Computed values

AgTe2Y (P-42_1m), temperature: 300
functional: PBEsol
phonon thermal conductivity κph in the best heat-conducting direction at room temperature (Boltzmann transport, PBEsol functional): 1.25 W/mK
directionally averaged isotopically pure lattice thermal conductivity κ_lat at room temperature from the Boltzmann transport equation with the PBEsol functional: 1.24 W/mK
τ_4ph⁻¹/τ_tot⁻¹ of heat-carrying modes (300 K, BTE, PBEsol): 11.7 %
phonon mean free path at 50% cumulative lattice thermal conductivity at room temperature (BTE, PBEsol): 19.2 nm
phonon thermal conductivity in the a direction at room temperature from the BTE with PBEsol force constants: 1.23 W/mK
b-axis lattice thermal conductivity κ_lat at room temperature (PBEsol, phonon BTE): 1.23 W/mK

AlO6Sc3 (Cmc2_1), temperature: 300
functional: PBEsol
phonon thermal conductivity κph in the best heat-conducting direction at room temperature (Boltzmann transport, PBEsol functional): 5.72 W/mK
directionally averaged isotopically pure lattice thermal conductivity κ_lat at room temperature from the Boltzmann transport equation with the PBEsol functional: 4.60 W/mK
τ_4ph⁻¹/τ_tot⁻¹ of heat-carrying modes (300 K, BTE, PBEsol): 8.4 %
phonon mean free path at 50% cumulative lattice thermal conductivity at room temperature (BTE, PBEsol): 18.6 nm
phonon thermal conductivity in the a direction at room temperature from the BTE with PBEsol force constants: 4.64 W/mK
b-axis lattice thermal conductivity κ_lat at room temperature (PBEsol, phonon BTE): 3.44 W/mK

InO3Sc (P6_3cm), temperature: 300
functional: PBEsol
phonon thermal conductivity κph in the best heat-conducting direction at room temperature (Boltzmann transport, PBEsol functional): 3.11 W/mK
directionally averaged isotopically pure lattice thermal conductivity κ_lat at room temperature from the Boltzmann transport equation with the PBEsol functional: 2.30 W/mK
τ_4ph⁻¹/τ_tot⁻¹ of heat-carrying modes (300 K, BTE, PBEsol): 13.9 %
phonon mean free path at 50% cumulative lattice thermal conductivity at room temperature (BTE, PBEsol): 15.3 nm
phonon thermal conductivity in the a direction at room temperature from the BTE with PBEsol force constants: 1.86 W/mK
b-axis lattice thermal conductivity κ_lat at room temperature (PBEsol, phonon BTE): 1.86 W/mK

As3SbSi2Zn2 (C2), temperature: 300
functional: PBEsol
phonon thermal conductivity κph in the best heat-conducting direction at room temperature (Boltzmann transport, PBEsol functional): 15.14 W/mK
directionally averaged isotopically pure lattice thermal conductivity κ_lat at room temperature from the Boltzmann transport equation with the PBEsol functional: 14.27 W/mK
τ_4ph⁻¹/τ_tot⁻¹ of heat-carrying modes (300 K, BTE, PBEsol): 13.3 %
phonon mean free path at 50% cumulative lattice thermal conductivity at room temperature (BTE, PBEsol): 198.7 nm
phonon thermal conductivity in the a direction at room temperature from the BTE with PBEsol force constants: 13.35 W/mK
b-axis lattice thermal conductivity κ_lat at room temperature (PBEsol, phonon BTE): 13.29 W/mK